[transition-state theory on ωB97M-V//r2SCAN+rVV10] a-SiO2 with an OH site density of 4.1 sites/nm², reaction O-H* + Ti(NMe2)4 → O-Ti(NMe2)3* + HNMe2 (Ti(NMe2)4 = tetrakis(dimethylamido)titanium) at a full inhibitor layer of bis(dimethylamino)dimethylsilane (bound by SiMe2(NMe2)2 + H* → SiC4H12N* + C2H7N; 2.1 per nm²), 1.45 nm² periodic slab, gas held at 10 Pa (remark: not checked against measurements; an unconfirmed saddle; one patch of a glass that a learned potential made; the slab has a lower form; with estimated vibrations): Arrhenius activation energy of the reaction from the adsorbed state (250 °C) = 0.43 eV, log10 of the rate constant of the reaction from the adsorbed state in s⁻¹ (250 °C) = 7.1, log10 of the reverse rate constant in s⁻¹ (250 °C) = 8.6, log10 of the reaction probability per collision (250 °C) = -5.2
[transition-state theory on HSE06-D3(BJ)//r2SCAN+rVV10] amorphous Si3N4 surface with 4.3 NH2 nm⁻² and 4.3 NH nm⁻², reaction WF6 → WF5* + F* (opening one of the surface's Si-N bonds), 1.16 nm² periodic slab, gas held at 10 Pa (remark: r2SCAN+rVV10 missed its lab check on sticking probabilities; a higher saddle may lie on the way; an unconfirmed saddle; its edge-sharing tetrahedra may be unusually reactive; one patch of a glass that a learned potential made; the adsorbed molecule has a nearly broken bond; the slab has a lower form; with estimated vibrations): Arrhenius activation energy of the reaction from the adsorbed state (250 °C) = 0.76 eV, log10 of the rate constant of the reaction from the adsorbed state in s⁻¹ (250 °C) = 8.6, log10 of the forward rate per site in s⁻¹, ignoring the reverse reaction (250 °C) = 4.0